LDA run on Pd2Ni (C2/m), (100) surface, 9.8 Å film finished: N(E) within ~0.2 eV of EF = 1.748 states/eV per atom, spin polarisation of the electronic states near the Fermi level = -59.64 %, maximum spin magnetic moment on a single atom = 0.894 Bohr magnetons
HISS run on Rb2VCl3F (Immm), (100) surface, 10.5 Å film (remark: not the ground state) finished: calculated band gap Eg = 3.7 eV
PET-OMAD-S (machine-learned potential) run on Ti5Ge3 (P-31m), In substituting for Ge, 1 in 18 finished: substitution energy = 2.0 eV
LDA run on rutile tin(IV) oxide (P4_2/mnm), point defect As_O, As doping level: 6.25% finished: cell spin magnetic moment = 0.926 Bohr magnetons, maximum spin magnetic moment on a single atom = 0.524 Bohr magnetons
r²SCAN run on B1 indium monoarsenide, point defect Sn_In, 1 in every 16 substituted finished: N(E) within ~0.4 eV of EF = 0.527 states/eV per atom
PET-OMAD-S (machine-learned potential) run on ZrPdIn5 (P4/mmm), neutral Zr-on-Pd antisite, 28-atom cell, from the pure elements finished: ΔEf = 1.7 eV
PBEsol run on In3S4 (I41/amd), Cd substituting for In (6-fold site), 1 in 12 finished: lattice parameter a = 7.767 Å, c-axis length = 10.92 Å, doped-site bond distance d_avg, averaged over the 6 nearest neighbours = 2.677 Å, volumetric strain based on volume per atom = -0.656 %
PBEsol run on Ta7Ir6 (R-3m) finished: N(E) within ~0.4 eV of EF = 0.810 states/eV per atom
r²SCAN run on Nb2Mo8CuPtAl4 (Cm) finished: cell volume per atom = 15 Å^3/atom
PBEsol run on LaAgCuGe2 (I-4m2), point defect La_i^×, 25-atom cell, μi = μi(pure element) finished: ΔEf = 4.1 eV
BLYP run on La3Rh18Ga2Si10 (C2), distant pair finished: N(E) within ~0.4 eV of EF = 0.388 states/eV per atom
PBEsol+DMFT run on TiCoNiCu, (110) thin film, thickness ≈ 8 Å finished: largest persistent d-electron local moment in the paramagnet = 0.349 Bohr magnetons, instantaneous d-shell moment (maximum over sites) = 1.633 Bohr magnetons, mass enhancement m*/m = 1.441
HSE06 run on Ca2CuFeO3S, (100) thin film, about 8 Å thick, with aluminum in place of the outermost iron finished: magnetic moment per atom = 0.3 μB per atom
r²SCAN run on Cu3AlTe4 (I-42m) finished: lattice parameter a = 5.907 Å, c-axis length = 11.99 Å, ρ_calc = 5.777 g/cm^3, ⟨dNN⟩ = 2.559 Å, mean nearest-neighbour (NN) distance of copper for a coordination number of 4 = 2.551 Å
HSEsol run on Ba4InO, (001) thin film, thickness t ≈ 9 Å (ordered-cell indices), Pb substitution at the outermost Ba sites finished: calculated band gap Eg = 0.0 eV
r²SCAN run on Ir2PdNi(11-20) slab (R-3m), 4.0 Å thick finished: surface formation energy = 2.6 J/m2
r2SCAN+rVV10 run on CaTlI3 (P2_1/m), 2D sheet, N = 2 layers finished: valence band maximum below the vacuum level = 6.1 eV
HSE06 run on MgYNi2Si2(11-20) slab (P-3m1), 4.0 Å thick finished: workfunction = 3.9 eV
PET-OMAD-S (machine-learned potential) run on anticotunnite dilithium oxide(010) slab, 4.6 Å thick finished: surface formation energy = 0.8 J/m2
HSE06 run on UCu2Si2 (P4/nmm), point defect Cu_U^×, 30-atom host supercell finished: N(E) within ~0.4 eV of EF = 0.274 states/eV per atom, spin polarisation of the electronic states near the Fermi level = 5.55 %, cell spin magnetic moment = 10.84 Bohr magnetons, maximum spin magnetic moment on a single atom = 2.000 Bohr magnetons
vdW-DF-cx run on Mn6N (C2/m), point defect H_i^×, 28-atom host supercell finished: N(E) within ~0.4 eV of EF = 1.114 states/eV per atom
MACE-MPA-0 (machine-learned potential) run on Cs3KAg2Sb2 (Pm) finished: cell volume per atom = 42 Å^3/atom
r2SCAN+D3(BJ) run on TaNb2VS10 (Pm) finished: mh* (harmonic average over directions) = 1.601 m0
PET-OMat-S (machine-learned potential) run on InGa3P2As2 (Amm2), point defect Sn_As, 1 in every 8 substituted finished: substitution energy = 1.5 eV
WC run on ZrRhPdNi (Pmmm), point defect Au_Rh, 1 in every 8 substituted (remark: doubtful) finished: cell spin magnetic moment = 0.009 Bohr magnetons
r²SCAN run on AgCuAsO4 (I-4), point defect Ag_Cu^×, 28-atom host supercell (remark: doubtful) finished: cell spin magnetic moment = 2 Bohr magnetons
HSE06 run on Sr2CaZn3Sn4 (P-4m2), point defect V_Sn^× (site 1 of 3), 30-atom cell, μi = μi(pure element) (remark: doubtful: it includes the strain energy of another functional's geometry) finished: ΔEf = 0.7 eV
HISS+SOC run on PoSbBr (P3m1), sheet, 1 layer (remark: doubtful) finished: E_vac − E_CBM = 5.6 eV
v2-sregTM run on Hf3Ru4Fe (P4/mmm) finished: N(E) within ~0.4 eV of EF = 0.380 states/eV per atom, spin polarisation of the electronic states near the Fermi level = 9.63 %, maximum spin magnetic moment on a single atom = 3.246 Bohr magnetons
LDA run on Pt4Pd3(010) slab (Immm), 9.8 Å thick finished: N(E) within ~0.2 eV of EF = 1.937 states/eV per atom
r²SCAN run on Ba2CuO2ClBr (Fmm2) finished: N(E) within ~0.4 eV of EF = 0.144 states/eV per atom
r2SCAN+SOC run on Ti2Se3 (R-3c) finished: calculated band gap Eg = 0.0 eV